Within PET-OMat-S (machine-learned potential), neutral V<sub>In</sub> (next to 2 As and 2 P) in In<sub>4</sub>NP<sub>2</sub>As (space group Pmm2, no. 25) (32-atom cell, from the pure elements) is found to have a defect formation energy of 3.01 eV. Within DFT (PBEsol), the (010) facet of manganese rhodium germanide Mn<sub>2</sub>Rh<sub>3</sub>Ge (space group Cmmm, no. 65) (12.8 Å film) is found to have a computed E<sub>gap</sub> of 0.00 eV. Within HSE06 hybrid DFT, intermetallic CaScTaIr<sub>2</sub> (space group I-4m2, no. 119) (remark: doubtful: it includes the strain energy of another functional's geometry) is found to have a formation energy of -0.69 eV per atom. Within r²SCAN+D3(BJ), a freestanding sheet of tantalum diselenide (space group R-3m, no. 166) (2 layers) is found to have a mean nearest-neighbor separation of 2.591 Å, a vertical distance between the top and bottom atoms of 9.678 Å and a mean interlayer spacing ⟨d⟩ of 6.412 Å. Within MACE-MPA-0 (machine-learned potential), Hg<sub>4</sub>CdSe<sub>2</sub>Te<sub>3</sub> (space group R3m, no. 160) (remark: without LO-TO splitting) is found to have a maximum zone-center phonon frequency (no LO-TO splitting) of 156 cm-1. Within r²SCAN+SOC, neutral V<sub>Ca</sub> in intermetallic Ba<sub>3</sub>CaGa<sub>3</sub> (space group P6<sub>3</sub>/mmc, no. 194) (42-atom cell, from the pure elements) (remark: doubtful: it includes the strain energy of another functional's geometry) is found to have a defect formation energy of 0.24 eV. Within HSE06 hybrid DFT, Hf<sub>Ta</sub> (15-fold site) in tantalum gallium carbide Ta<sub>3</sub>GaC (space group Cmcm, no. 63) (1 in 18) is found to have an electronic DOS in a window of about ±0.4 eV centered on the Fermi energy of 0.300 states/eV per atom. The (110) facet of hafnium tantalum silicide HfTa<sub>3</sub>Si<sub>2</sub> (space group Fmm2, no. 42) (6.6 Å film) was studied in r²SCAN+SOC, where its E<sub>vac</sub> − E<sub>F</sub> equals 3.92 eV. Neutral Al<sub>i</sub> in intermetallic Pd<sub>5</sub>Al<sub>3</sub> (space group P6<sub>3</sub>/mcm, no. 193) (32-atom cell) was studied in vdW-DF3-opt1 (remark: doubtful: the average over energy may be far from the value at the Fermi level itself, and can even change the other way), where its electronic DOS in a window of about ±0.4 eV centered on the Fermi energy equals 0.293 states/eV per atom. Within r2SCAN meta-GGA, P substituting for N (site 2 of 4) in Y3Sc4InN8 (space group P-4m2) (1 in 16) is found to have a computed max. energy gap near E<sub>F</sub> of 0.323 eV and a computed electronic gap between occupied and empty levels of 0.323 eV. Within PBEsol+DMFT, the (100) facet of magnesium nickel oxide MgNiO<sub>3</sub> (space group Pnma, no. 62) (5.1 Å film) is found to have a max. long-lived d moment (PM state) of 0.000 μB and a maximum equal-time d-shell moment of 1.265 μB. Within PET-OMat-S (machine-learned potential), intermetallic Mo<sub>2</sub>WPt<sub>6</sub>Cu<sub>3</sub> (space group Cmmm, no. 65) is found to have a K<sub>0</sub> of 208 GPa.